Calculated properties

orthorhombic Sc₃InGaN₅ [Imm2], (0 1 0)-oriented surface, 4.5 Å slab | HISS | computed smallest direct gap 2.831 eV
tetragonal ScCu₅Sn₂ [P4/mmm] | GGA-PBEsol | density of states within about 0.4 eV of the Fermi level 0.326 states/eV per atom